DFT results

With r²SCAN+rVV10, we obtain for Ag2SSnTe2 [Cmc2_1] an energy of formation of -0.16 eV/atom.
With DFT (r2SCAN), we obtain for AlFe2Sc6 [Immm] an energy of formation of -0.13 eV/atom.
With r²SCAN+rVV10, we obtain for BiLiSnTe3 [P3m1] an energy of formation of -0.49 eV/atom.
With DFT (r2SCAN), we obtain for Cu2S5Sr2Zr [C2/m] an energy of formation of -1.65 eV/atom.
With r²SCAN+rVV10, we obtain for BaMgTe2 [Pnma] an energy of formation of -1.55 eV/atom.
With DFT (r2SCAN), we obtain for orthorhombic Bi2O5Si [Cmc2_1] (NM calculation) an energy of formation of -1.99 eV/atom.
Calculations on Y2CTe [P63/mmc] with r²SCAN+rVV10 yield an energy of formation of -1.11 eV/atom.
With DFT (r2SCAN), we obtain for ClF2N3Sr6 [P-3m1] an energy of formation of -1.94 eV/atom.
Calculations on Ni4Si [I4/m] with DFT (r2SCAN) yield an energy of formation of -0.29 eV/atom.
With DFT (r2SCAN), we obtain for HgGa4As4S [Cm] an energy of formation of -0.42 eV/atom.
Calculations on BiO6PtSb [P-31c] with r²SCAN+rVV10 yield an energy of formation of -1.26 eV/atom.
With HSE06+D3, we obtain for GeS7Sb4 [P-3m1] an energy of formation of -0.22 eV/atom.
Calculations on Fe3Se8 [R-3] with DFT (r2SCAN) yield an energy of formation of -0.20 eV/atom.
Calculations on Cu2Ge3O8 [C2/m] with r²SCAN+U yield an energy of formation of -1.52 eV/atom.
Calculations on SrLa4Al4TiO15 [Pmma] with DFT (r2SCAN) yield an energy of formation of -3.58 eV/atom.
With r²SCANh, we obtain for MgCdZn2S4 [Pc] an energy of formation of -1.14 eV/atom.
Calculations on CuGaSe3Zn [C222_1] with r²SCAN+rVV10 yield an energy of formation of -0.65 eV/atom.
Calculations on FeSbS [P21/c] with DFT (r2SCAN) yield an energy of formation of -0.25 eV/atom.
Calculations on Fe5O16P4 [P-1] with DFT (r2SCAN) yield an energy of formation of -2.06 eV/atom.
Calculations on CdZnSn2As4 [I-4] with r²SCAN+rVV10 yield an energy of formation of -0.21 eV/atom.
Calculations on Fe2Mo Laves phase with DFT (r2SCAN) yield an energy of formation of 0.14 eV/atom.
With DFT-PBEsol, we obtain for cubic perovskite BaMoO3 an energy of formation of -2.52 eV/atom. Experimentally, BaMoO3 (Pm-3m) has a formation enthalpy of -289 kcal/mol, or -2.506 eV/atom (298 K).
Calculations on ordered Ba0.5Ca0.5ZrO3 [Imm2] with DFT (r2SCAN) yield an energy of formation of -3.55 eV/atom.
Calculations on AgAl3As2Se2 [P-4m2] with DFT (r2SCAN) yield an energy of formation of -0.67 eV/atom.